monoclinic Na3GeTe3 (P21/c, monoclinic) was studied in r2SCAN, where its enthalpy of formation equals -0.80 eV atom⁻¹. Measurements on PdTe2 (P-3m1) find a formation enthalpy of -75.75 kJ/mol (298.15 K, solution calorimetry). trigonal PdTe2 (palladium ditelluride) (P-3m1, trigonal) was studied in vdW-DF-cx, where its enthalpy of formation equals -0.34 eV atom⁻¹. tetragonal Sr2TaVO6 (I4/m, tetragonal) was studied in r2SCAN+U, where its enthalpy of formation equals -3.25 eV atom⁻¹. Within r2SCAN, tetragonal Co7Al3 (P4/mmm, tetragonal) is found to have an enthalpy of formation of -0.29 eV atom⁻¹. Within r2SCAN, tetragonal CaNiSi3 (I4mm, tetragonal) is found to have an enthalpy of formation of -0.49 eV atom⁻¹. trigonal ZnSnN2 (zinc tin nitride) (P3m1, trigonal) was studied in r2SCAN, where its enthalpy of formation equals 0.05 eV atom⁻¹. Within PBEsol, cubic Rh2TaGa (Fm-3m, cubic) is found to have an enthalpy of formation of -0.54 eV atom⁻¹. Within r2SCAN, orthorhombic MgZn2S3 (Cmc21, orthorhombic) is found to have an enthalpy of formation of -1.20 eV atom⁻¹. orthorhombic TiZn4 (Imma, orthorhombic) was studied in r2SCAN, where its enthalpy of formation equals -0.17 eV atom⁻¹. AuCu3-type ScGa3 was studied in r2SCAN, where its enthalpy of formation equals -0.51 eV atom⁻¹. Within r2SCAN, orthorhombic Y3Au7Si4 (Immm, orthorhombic) is found to have an enthalpy of formation of -0.64 eV atom⁻¹. Within HSE06, delafossite YCuO2 (R-3m) is found to have an enthalpy of formation of -2.53 eV atom⁻¹. Within HSE06, monoclinic Y3GaS2 (C2/m, monoclinic) is found to have an enthalpy of formation of -1.67 eV atom⁻¹. Within HSE06+D3, orthorhombic Sr(SH)I (Pnma, orthorhombic) is found to have an enthalpy of formation of -1.40 eV atom⁻¹. Within PBEsol, monoclinic IrAl2Si2 (C2/m, monoclinic) is found to have an enthalpy of formation of -0.43 eV atom⁻¹. Within r2SCAN, monoclinic Ga3SiCN3 (Pm, monoclinic) is found to have an enthalpy of formation of -0.59 eV atom⁻¹. tetragonal AgZn2InTe4 (I-42m, tetragonal) was studied in r2SCAN+rVV10, where its enthalpy of formation equals -0.42 eV atom⁻¹. Ca4MnO5 (C2/m) was studied in r2SCAN+U, where its enthalpy of formation equals -3.01 eV atom⁻¹. Within r2SCAN+rVV10, hexagonal Ca2CuZn2P3 (P63/mmc, hexagonal) is found to have an enthalpy of formation of -0.91 eV atom⁻¹. tetragonal LuCu2O4 (I41/a, tetragonal) was studied in r2SCAN+U, where its enthalpy of formation equals -1.91 eV atom⁻¹. rhombohedral Mg3MoO6 (R3, rhombohedral) was studied in r2SCAN, where its enthalpy of formation equals -2.66 eV atom⁻¹. Within r2SCAN, trigonal ZrSn2O6 (P-31m, trigonal) is found to have an enthalpy of formation of -2.39 eV atom⁻¹. Within r2SCAN, LaY2Co (Pnma) is found to have an enthalpy of formation of -0.05 eV atom⁻¹. rhombohedral MgSb2Te4 (R-3m, rhombohedral) was studied in r2SCAN+rVV10, where its enthalpy of formation equals -0.37 eV atom⁻¹.